First-principles data

Calculations on [Co(C5H7O2)(OH)(H2O)2] in aqueous solution (trigonal bipyramidal, quartet, ligand bound by 2 carbonyl O; ligand, in any protonation state: acetylacetonate) with ωB97M-V/SMD//B3LYP-D4 with no outer waters yield a highest occupied orbital eigenvalue ε_H of -8.706 eV, an orbital energy of the possibly diffuse LUMO of 0.680 eV, a ΔE_solv (continuum model) of -120.3 kJ/mol and a total dipole moment of 7.03 D.
With ωB97M-V/SMD//B3LYP-D4 with no outer waters, we obtain for aqueous [WF6(H2O)] (capped trigonal prismatic, singlet) a highest occupied orbital eigenvalue ε_H of -13.377 eV, an orbital energy of the possibly diffuse LUMO of -1.703 eV, a ΔE_solv (continuum model) of -58.1 kJ/mol and a total dipole moment of 7.03 D.
With ωB97M-V/SMD//B3LYP-D4 with no outer waters, we obtain for the [Hg(NO3)(H2O)5]⁺ cation in water (octahedral, singlet, ligand bound by 1 O; ligand, in any protonation state: nitrate) a highest occupied orbital eigenvalue ε_H of -10.302 eV, an orbital energy of the possibly diffuse LUMO of -0.330 eV, a ΔE_solv (continuum model) of -407.1 kJ/mol and a dipole moment about the center of mass of 15.71 D.
With ωB97M-V/SMD//B3LYP-D4 with no outer waters, we obtain for [InF(H2O)5]2+ (solvent: water) (singlet octahedral complex) a highest occupied orbital eigenvalue ε_H of -12.673 eV, an orbital energy of the possibly diffuse LUMO of -0.141 eV, a ΔE_solv (continuum model) of -1061.4 kJ/mol and a dipole moment about the center of mass of 15.17 D.
With ωB97M-V/SMD//B3LYP-D4 with no outer waters, we obtain for the [Cd(C6H4N3)(H2O)5]⁺ cation in water (octahedral, singlet, ligand bound by 1 ring N; ligand, in any protonation state: benzotriazole) a highest occupied orbital eigenvalue ε_H of -8.557 eV, an orbital energy of the possibly diffuse LUMO of 0.382 eV, a ΔE_solv (continuum model) of -393.0 kJ/mol and a dipole moment about the center of mass of 21.16 D.
With ωB97M-V/SMD//B3LYP-D4 with no outer waters, we obtain for [FeCl2(H2O)4] in aqueous solution (octahedral, S = 2) a highest occupied orbital eigenvalue ε_H of -8.478 eV, an orbital energy of the possibly diffuse LUMO of 0.485 eV, a ΔE_solv (continuum model) of -135.9 kJ/mol and a total dipole moment of 6.14 D.
With ωB97M-V/SMD//B3LYP-D4 with no outer waters, we obtain for aqueous [TiOF2(OH)2]²⁻ (distorted square pyramidal, singlet) a highest occupied orbital eigenvalue ε_H of -9.746 eV, an orbital energy of the possibly diffuse LUMO of 0.932 eV, a ΔE_solv (continuum model) of -920.0 kJ/mol and a dipole moment about the center of mass of 3.16 D.
Calculations on Mo(OH)5(H2O)⁻ (aq) (distorted octahedral, triplet) with ωB97M-V/SMD//B3LYP-D4 with no outer waters yield a highest occupied orbital eigenvalue ε_H of -7.545 eV, an orbital energy of the possibly diffuse LUMO of 0.744 eV, a ΔE_solv (continuum model) of -351.6 kJ/mol and a dipole moment about the center of mass of 8.46 D.
With ωB97M-V/SMD//B3LYP-D4 with no outer waters, we obtain for aqueous C3H11N2⁺ (singlet, protonated at amine N; ligand, in any protonation state: 1,3-diaminopropane) a highest occupied orbital eigenvalue ε_H of -9.732 eV, an orbital energy of the possibly diffuse LUMO of 1.217 eV, a ΔE_solv (continuum model) of -258.7 kJ/mol and a dipole moment about the center of mass of 4.58 D.
Calculations on the [SnCl3(H2O)3]⁺ cation in water (dist. oct., spin mult. 1) with ωB97M-V/SMD//B3LYP-D4 with no outer waters yield a highest occupied orbital eigenvalue ε_H of -11.252 eV, an orbital energy of the possibly diffuse LUMO of -0.974 eV, a ΔE_solv (continuum model) of -370.1 kJ/mol and a dipole moment about the center of mass of 15.48 D.
Calculations on [Cu(C10H12N2O8)(H2O)]³⁻(aq) (distorted trigonal bipyramidal, singlet, ligand bound by 2 amine N and 2 carboxyl O; ligand, in any protonation state: ethylenediaminetetraacetate) with ωB97M-V/SMD//B3LYP-D4 with no outer waters yield a highest occupied orbital eigenvalue ε_H of -6.985 eV, an orbital energy of the possibly diffuse LUMO of 0.997 eV, a ΔE_solv (continuum model) of -1439.0 kJ/mol and a dipole moment about the center of mass of 13.63 D.
Calculations on [CoF4(OH)(H2O)]²⁻ in aqueous solution (singlet octahedral complex) with ωB97M-V/SMD//B3LYP-D4 with no outer waters yield a highest occupied orbital eigenvalue ε_H of -9.600 eV, an orbital energy of the possibly diffuse LUMO of 1.037 eV, a ΔE_solv (continuum model) of -972.2 kJ/mol and a dipole moment about the center of mass of 7.55 D.
With ωB97M-V/SMD//B3LYP-D4 with no outer waters, we obtain for aqueous [AgI2]⁻ (linear, singlet) a highest occupied orbital eigenvalue ε_H of -8.517 eV, an orbital energy of the possibly diffuse LUMO of 0.721 eV, a ΔE_solv (continuum model) of -175.2 kJ/mol and a dipole moment about the center of mass of 0.01 D.
With ωB97M-V/SMD//B3LYP-D4 with no outer waters, we obtain for aqueous [Sr(C6H4O2)(H2O)6] (distorted dodecahedral, singlet, ligand bound by 2 phenolic O; ligand, in any protonation state: catecholate) a highest occupied orbital eigenvalue ε_H of -7.061 eV, an orbital energy of the possibly diffuse LUMO of 0.414 eV, a ΔE_solv (continuum model) of -236.9 kJ/mol and a total dipole moment of 22.47 D.
With ωB97M-V/SMD//B3LYP-D4 with no outer waters, we obtain for the [Ru(C2H8N2)(H2O)4]³⁺ complex in water (octahedral, doublet, ligand bound by 2 amine N; ligand, in any protonation state: ethylenediamine) a highest occupied orbital eigenvalue ε_H of -10.530 eV, an orbital energy of the possibly diffuse LUMO of -1.509 eV, a ΔE_solv (continuum model) of -1859.4 kJ/mol and a dipole moment about the center of mass of 2.94 D.
Calculations on aqueous [WF7]⁻ (capped octahedral, singlet) with ωB97M-V/SMD//B3LYP-D4 with no outer waters yield a highest occupied orbital eigenvalue ε_H of -13.005 eV, an orbital energy of the possibly diffuse LUMO of -1.144 eV, a ΔE_solv (continuum model) of -195.2 kJ/mol and a dipole moment about the center of mass of 1.44 D.
With ωB97M-V/SMD//B3LYP-D4 with no outer waters, we obtain for [Hf(H3SiO4)2(OH)2(H2O)2] in aqueous solution (octahedral, singlet, ligand bound by 2 O, protonated at O ×6; ligand, in any protonation state: silicate) a highest occupied orbital eigenvalue ε_H of -10.806 eV, an orbital energy of the possibly diffuse LUMO of 0.412 eV, a ΔE_solv (continuum model) of -260.4 kJ/mol and a total dipole moment of 19.96 D.
Calculations on [In(HSO4)(H2O)5]2+ (solvent: water) (octahedral, singlet, ligand bound by 1 sulfuryl O, protonated at sulfuryl O; ligand, in any protonation state: sulfate) with ωB97M-V/SMD//B3LYP-D4 with no outer waters yield a highest occupied orbital eigenvalue ε_H of -11.376 eV, an orbital energy of the possibly diffuse LUMO of -0.183 eV, a ΔE_solv (continuum model) of -1082.4 kJ/mol and a dipole moment about the center of mass of 23.44 D.
With ωB97M-V/SMD//B3LYP-D4 with no outer waters, we obtain for [Al(C3H3O4)(H2O)4]2+ (solvent: water) (octahedral, singlet, ligand bound by 2 carboxyl O, protonated at carboxyl O; ligand, in any protonation state: malonate) a highest occupied orbital eigenvalue ε_H of -10.768 eV, an orbital energy of the possibly diffuse LUMO of 0.314 eV, a ΔE_solv (continuum model) of -1015.7 kJ/mol and a dipole moment about the center of mass of 21.80 D.
Calculations on aqueous [Au(NH3)2(H2O)2]³⁺ (square planar, singlet) with ωB97M-V/SMD//B3LYP-D4 with no outer waters yield a highest occupied orbital eigenvalue ε_H of -13.725 eV, an orbital energy of the possibly diffuse LUMO of -2.343 eV, a ΔE_solv (continuum model) of -2051.9 kJ/mol and a dipole moment about the center of mass of 0.81 D.
Calculations on [Zn(S2O3)(H2O)5] in aqueous solution (octahedral, singlet, ligand bound by 1 S; ligand, in any protonation state: thiosulfate) with ωB97M-V/SMD//B3LYP-D4 with no outer waters yield a highest occupied orbital eigenvalue ε_H of -8.768 eV, an orbital energy of the possibly diffuse LUMO of 0.396 eV, a ΔE_solv (continuum model) of -319.6 kJ/mol and a total dipole moment of 29.40 D.
With ωB97M-V/SMD//B3LYP-D4 with no outer waters, we obtain for aqueous [Ti(C5H7NO4)(OH)2(H2O)] (distorted octahedral, singlet, ligand bound by 1 amine N and 2 carboxyl O; ligand, in any protonation state: L-glutamate) a highest occupied orbital eigenvalue ε_H of -10.345 eV, an orbital energy of the possibly diffuse LUMO of 0.276 eV, a ΔE_solv (continuum model) of -154.7 kJ/mol and a total dipole moment of 12.13 D.
With ωB97M-V/SMD//B3LYP-D4 with no outer waters, we obtain for the [Ru(C5H5N)(H2O)5]³⁺ complex in water (octahedral, doublet, ligand bound by 1 ring N; ligand, in any protonation state: pyridine) a highest occupied orbital eigenvalue ε_H of -10.305 eV, an orbital energy of the possibly diffuse LUMO of -1.836 eV, a ΔE_solv (continuum model) of -1799.9 kJ/mol and a dipole moment about the center of mass of 11.38 D.
With ωB97M-V/SMD//B3LYP-D4 with no outer waters, we obtain for [Zn(CH2N5)2(H2O)4] in aqueous solution (octahedral, singlet, ligand bound by 2 ring N; ligand, in any protonation state: 5-aminotetrazolate) a highest occupied orbital eigenvalue ε_H of -8.892 eV, an orbital energy of the possibly diffuse LUMO of 0.539 eV, a ΔE_solv (continuum model) of -195.6 kJ/mol and a total dipole moment of 12.01 D.